With r²SCAN with HSE06 band edges, we obtain for Zr on the Dy site in DyMoO4Cl (space group C2/m, no. 12) (remark: further charges may be stable) a number of unpaired spins in the +1 charge state (4f electrons not counted) of 0.00 and a number of unpaired spins in the 0 charge state (4f electrons not counted) of 1. Calculations on Ho on the Ga site in Ga3AlN4 (space group P-43m, no. 215) with r²SCAN with HSE06 band edges yield a number of unpaired spins in the +1 charge state (4f electrons not counted) of 1 and a number of unpaired spins in the 0 charge state (4f electrons not counted) of 0.00. Calculations on Mg on Dy's site in BaDy2PdO5 (space group P4/mbm) with r²SCAN with HSE06 band edges (remark: further charges may be stable) yield a number of unpaired spins in the 0 charge state (4f electrons not counted) of 1 and a number of unpaired spins in the -1 charge state (4f electrons not counted) of 0.00. Calculations on Pm on the W site in tungsten sulfoselenide (space group P-3m1, no. 164) with r²SCAN+rVV10 with HSE06 band edges (remark: further charges may be stable) yield a number of unpaired spins in the 0 charge state (4f electrons not counted) of 1 and a number of unpaired spins in the -1 charge state (4f electrons not counted) of 0.00. Calculations on Nd on the Ca site in CaCuSb (space group P6_3/mmc, no. 194) with r²SCAN with HSE06 band edges yield a number of unpaired spins in the +1 charge state (4f electrons not counted) of 0.00 and a number of unpaired spins in the 0 charge state (4f electrons not counted) of 1. With r²SCAN+rVV10 with HSE06 band edges, we obtain for Sm on the W site in W3Te2Se4 (space group P-6m2, no. 187) (Wyckoff position 2h (1/3, 2/3, 0.33)) (remark: further charges may be stable) a number of unpaired spins in the 0 charge state (4f electrons not counted) of 1. With r²SCAN+rVV10 with HSE06 band edges, we obtain for a Sm-on-Au antisite in Sm3Au3Bi4 (space group I-43d, no. 220) a number of unpaired spins in the +2 charge state (4f electrons not counted) of 0.00, a number of unpaired spins in the +1 charge state (4f electrons not counted) of 1 and a number of unpaired spins in the 0 charge state (4f electrons not counted) of 0.00. With r²SCAN with HSE06 band edges, we obtain for Ho on Zn's site in ZnAl10O16 (space group R3m) (remark: further charges may be stable) a number of unpaired spins in the +1 charge state (4f electrons not counted) of 0.00 and a number of unpaired spins in the 0 charge state (4f electrons not counted) of 1. With r²SCAN with HSE06 band edges, we obtain for Gd on the Hf site in hafnium oxide (space group Pca2_1, no. 29) a number of unpaired spins in the +1 charge state (4f electrons not counted) of 0.00, a number of unpaired spins in the 0 charge state (4f electrons not counted) of 1 and a number of unpaired spins in the -1 charge state (4f electrons not counted) of 0.00. With r²SCAN with HSE06 band edges, we obtain for Pm on the Na site in Ruddlesden–Popper NaNdTiO4 (space group P4/nmm, no. 129) (remark: further charges may be stable; The perfect crystal gains by a distortion that a defect or a carrier set off in another calculation, so it is probably unstable at 0 K, and these numbers are for the undistorted form) a number of unpaired spins in the +2 charge state (4f electrons not counted) of 0.00 and a number of unpaired spins in the +1 charge state (4f electrons not counted) of 1. Calculations on Pm on the Sr site in SrMgP3O2N5 (space group P2_1/c, no. 14) with r²SCAN with HSE06 band edges yield a number of unpaired spins in the +1 charge state (4f electrons not counted) of 0.00, a number of unpaired spins in the 0 charge state (4f electrons not counted) of 1, a number of unpaired spins in the -1 charge state (4f electrons not counted) of 0.00, a number of unpaired spins in the -2 charge state (4f electrons not counted) of 1 and a number of unpaired spins in the -3 charge state (4f electrons not counted) of 0.00. With r²SCAN with HSE06 band edges, we obtain for Mg on the Sm site in double perovskite Sr2SmSbO6 a number of unpaired spins in the +1 charge state (4f electrons not counted) of 0.00, a number of unpaired spins in the 0 charge state (4f electrons not counted) of 1 and a number of unpaired spins in the -1 charge state (4f electrons not counted) of 0.00. With r²SCAN with HSE06 band edges, we obtain for Pm on Ge's site in BeGeP2 (space group I-42d) a number of unpaired spins in the +1 charge state (4f electrons not counted) of 0.00, a number of unpaired spins in the 0 charge state (4f electrons not counted) of 1 and a number of unpaired spins in the -1 charge state (4f electrons not counted) of 0.00. With r²SCAN with HSE06 band edges, we obtain for Gd on the Li site in tetragonal lithium metaborate a number of unpaired spins in the +2 charge state (4f electrons not counted) of 0.00, a number of unpaired spins in the 0 charge state (4f electrons not counted) of 0.00, a number of unpaired spins in the -1 charge state (4f electrons not counted) of 1, a number of unpaired spins in the -2 charge state (4f electrons not counted) of 0.00, a number of unpaired spins in the -3 charge state (4f electrons not counted) of 1 and a number of unpaired spins in the -4 charge state (4f electrons not counted) of 0.00. With r²SCAN+rVV10 with HSE06 band edges, we obtain for Ho on Ba's site in BaSnS3 (space group Pnma) (remark: further charges may be stable) a number of unpaired spins in the +1 charge state (4f electrons not counted) of 0.00 and a number of unpaired spins in the 0 charge state (4f electrons not counted) of 1. With r²SCAN with HSE06 band edges, we obtain for Nd on the Ba site in BaMgAsF (space group P4/nmm, no. 129) (remark: further charges may be stable) a number of unpaired spins in the +1 charge state (4f electrons not counted) of 0.00 and a number of unpaired spins in the 0 charge state (4f electrons not counted) of 1. Calculations on Tb on the Ba site in 1:2 ordered perovskite barium magnesium tantalate (Wyckoff position 1a (0, 0, 0)) with r²SCAN with HSE06 band edges (remark: further charges may be stable) yield a number of unpaired spins in the +1 charge state (4f electrons not counted) of 0.00 and a number of unpaired spins in the 0 charge state (4f electrons not counted) of 1. Calculations on Gd on the Sr site in Sr2(CN2)Cl2 (space group C2/m, no. 12) with r²SCAN with HSE06 band edges (remark: further charges may be stable) yield a number of unpaired spins in the +1 charge state (4f electrons not counted) of 0.00 and a number of unpaired spins in the 0 charge state (4f electrons not counted) of 1. Calculations on Pm on the Ca site in CaLu2O4 (space group Pnma, no. 62) with r²SCAN with HSE06 band edges yield a number of unpaired spins in the +1 charge state (4f electrons not counted) of 0.00, a number of unpaired spins in the 0 charge state (4f electrons not counted) of 1 and a number of unpaired spins in the -1 charge state (4f electrons not counted) of 0.00. Calculations on a Tb vacancy in Sr2TbAlSe5 (space group Cmc2_1, no. 36) with r²SCAN+rVV10 with HSE06 band edges (remark: further charges may be stable) yield a number of unpaired spins in the +3 charge state (4f electrons not counted) of 0.00, a number of unpaired spins in the +2 charge state (4f electrons not counted) of 1, a number of unpaired spins in the +1 charge state (4f electrons not counted) of 0.00, a number of unpaired spins in the -2 charge state (4f electrons not counted) of 1 and a number of unpaired spins in the -3 charge state (4f electrons not counted) of 0.00. Calculations on Dy on the Mg site in Mg2TeS (space group P3m1, no. 156) (Wyckoff position 1a (0, 0, 0)) with r²SCAN+rVV10 with HSE06 band edges (remark: further charges may be stable) yield a number of unpaired spins in the +1 charge state (4f electrons not counted) of 0.00 and a number of unpaired spins in the 0 charge state (4f electrons not counted) of 1. Calculations on Dy on the Rb site in rock-salt rubidium hydride (space group Fm-3m, no. 225) with r²SCAN+rVV10 with HSE06 band edges (remark: further charges may be stable) yield a number of unpaired spins in the +2 charge state (4f electrons not counted) of 0.00, a number of unpaired spins in the +1 charge state (4f electrons not counted) of 1 and a number of unpaired spins in the 0 charge state (4f electrons not counted) of 2. Calculations on Nd on the Zn site in zinc metavanadate (space group Pbcn, no. 60) with r²SCAN with HSE06 band edges yield a number of unpaired spins in the +1 charge state (4f electrons not counted) of 0.00 and a number of unpaired spins in the 0 charge state (4f electrons not counted) of 1. With r²SCAN with HSE06 band edges, we obtain for Sm on the Pb site in octalithium plumbate (space group R-3, no. 148) (remark: further charges may be stable) a number of unpaired spins in the 0 charge state (4f electrons not counted) of 1 and a number of unpaired spins in the -1 charge state (4f electrons not counted) of 0.00. Calculations on interstitial Pr in PrErH2Cl4 (space group P-6m2) with r²SCAN+rVV10 with HSE06 band edges yield a number of unpaired spins in the +3 charge state (4f electrons not counted) of 0.00, a number of unpaired spins in the +2 charge state (4f electrons not counted) of 1, a number of unpaired spins in the +1 charge state (4f electrons not counted) of 0.00 and a number of unpaired spins in the 0 charge state (4f electrons not counted) of 1. Calculations on a Ti-on-Tm antisite in pyrochlore thulium titanate with r²SCAN with HSE06 band edges (remark: further charges may be stable) yield a number of unpaired spins in the +1 charge state (4f electrons not counted) of 0.00, a number of unpaired spins in the 0 charge state (4f electrons not counted) of 1 and a number of unpaired spins in the -3 charge state (4f electrons not counted) of 0.00. Calculations on Er on the Zr site in Zr3SiO8 (space group I-42m, no. 121) (Wyckoff position 2a (0, 0, 0)) with r²SCAN with HSE06 band edges yield a number of unpaired spins in the +1 charge state (4f electrons not counted) of 0.00, a number of unpaired spins in the 0 charge state (4f electrons not counted) of 1 and a number of unpaired spins in the -1 charge state (4f electrons not counted) of 0.00. Calculations on Zr on the Ho site in huntite-type holmium aluminum borate with r²SCAN with HSE06 band edges yield a number of unpaired spins in the +1 charge state (4f electrons not counted) of 0.00, a number of unpaired spins in the 0 charge state (4f electrons not counted) of 1, a number of unpaired spins in the -1 charge state (4f electrons not counted) of 2, a number of unpaired spins in the -2 charge state (4f electrons not counted) of 1 and a number of unpaired spins in the -3 charge state (4f electrons not counted) of 0.00. With r²SCAN with HSE06 band edges, we obtain for Gd on the Ca site in calcium magnesium tungstate (space group P2_1/c, no. 14) (remark: further charges may be stable; Its formation energy is below zero at every Fermi level, so either the crystal takes up this defect in bulk, or a competing phase that would limit it isn't listed, or that is only the error of Gd's chemical potential) a number of unpaired spins in the +1 charge state (4f electrons not counted) of 0.00 and a number of unpaired spins in the 0 charge state (4f electrons not counted) of 1. With r²SCAN with HSE06 band edges, we obtain for a Ho interstitial in M-type holmium tantalate a number of unpaired spins in the -3 charge state (4f electrons not counted) of 0.00. Calculations on Tb on Ag's site in AgMgVO4 (space group Pnma) with r²SCAN with HSE06 band edges (remark: further charges may be stable) yield a number of unpaired spins in the +2 charge state (4f electrons not counted) of 0.00, a number of unpaired spins in the +1 charge state (4f electrons not counted) of 1 and a number of unpaired spins in the 0 charge state (4f electrons not counted) of 2. With r²SCAN with HSE06 band edges, we obtain for a Dy interstitial in Dy2ZnS4 (space group Pnma, no. 62) (remark: further charges may be stable) a number of unpaired spins in the +3 charge state (4f electrons not counted) of 0.00, a number of unpaired spins in the +2 charge state (4f electrons not counted) of 1 and a number of unpaired spins in the +1 charge state (4f electrons not counted) of 0.00.